Calculated properties

r²SCAN gives Ag5In3 (C2/c) a mean atomic volume of 19.3 Å3/atom.